| crystal | symmetry | case | functional | result |
|---|---|---|---|---|
| chalcopyrite AlAgSe<sub>2</sub> | No. 122 | substitutional nickel impurity at the silver site (Ni<sub>Ag</sub>), 1 in 8 | WC | calculated electronic gap between occupied and empty levels 0.031 eV |
| PdPt<sub>3</sub>Co<sub>4</sub> | No. 123 | substitutional iron impurity at the platinum site (Fe<sub>Pt</sub>) (site 2 of 2), 16.7% Fe | DFT (LDA) | mean density of states in a window of roughly ±0.4 eV centred on E<sub>F</sub> 1.252 states/eV per atom; spin polarisation in the vicinity of the Fermi level -57.27 %; total spin moment m<sub>s</sub> of the cell 19.36 Bohr magnetons; maximum local spin moment 2.748 Bohr magnetons |
| Zr4CoAg | P4/mcc | (101)-oriented surface, t_film = 6.2 Å | MACE-MPA-0 (machine-learned potential) | surface formation energy 1.47 J m-2 |
| Lu<sub>3</sub>Y<sub>2</sub>LaN<sub>6</sub> | No. 12 | - | TASK | hole effective mass m<sub>h</sub>* harmonically averaged over directions 0.402 m0 |
| cubic ZnO<sub>2</sub> | - | (001) slab, 4.9 Å film | hybrid DFT (HSE06) | surface formation energy 0.60 J m-2 |
| SnGe<sub>8</sub>C | No. 160 | (11-20) slab, 5.9 Å film | DFT (r2SCAN) | mean density of states in a window of roughly ±0.2 eV centred on E<sub>F</sub> 0.232 states/eV per atom |
| MnBa<sub>2</sub>Si<sub>3</sub> | No. 69 | - | DFT (PBEsol) | magnetization M 0.63 μB/atom |
| B2 TiRu | Pm-3m | - | r²SCAN+rVV10 | mean density of states in a window of roughly ±0.4 eV centred on E<sub>F</sub> 0.246 states/eV per atom |